Crystal	Space group	Method	Remark	Top optical phonon [cm⁻¹]
Ti3AgTe6	R-3	DFT (PBEsol)	without LO-TO splitting	259
Hf3Ti2C5	Immm	MACE-MPA-0 (machine-learned potential)	without LO-TO splitting	643
PdCu2Al	F-43m	PET-MAD-S 1.6 (machine-learned potential)	without LO-TO splitting	281
CaLa2ThN4	I4/mmm	PET-OMat-S (machine-learned potential)	without LO-TO splitting	417
LiBa2CuP2	P-6m2	SevenNet-l3i5 (machine-learned potential)	without LO-TO splitting	406
Mn5Rh	P-62m	DFT (PBEsol)	without LO-TO splitting	281
AgCu3Al2	P3m1	PET-OMAD-S (machine-learned potential)	without LO-TO splitting	305
MoPd3	I4/mmm	SevenNet-0 (machine-learned potential)	without LO-TO splitting	176
V2Mo5	C2/m	MACE-MPA-0 (machine-learned potential)	without LO-TO splitting	279
Fe2Pd6Ag	C2/m	DFT (PBEsol)	without LO-TO splitting	232
SrRh2Sn2	I4/mmm	DFT (PBEsol)	without LO-TO splitting	228
Sc4Pt2AgZn	R-3m	DFT (PBEsol)	without LO-TO splitting	240
Fe2Co2Ge	R-3m	DFT (PBEsol)	without LO-TO splitting	283
Mg5AgSn4	P4/mmm	DFT (PBEsol)	without LO-TO splitting	218
CsTiO6I	P312	SevenNet-l3i5 (machine-learned potential)	without LO-TO splitting	675
Co2Pt2Ni3	C2/m	EAM (force field)	without LO-TO splitting	263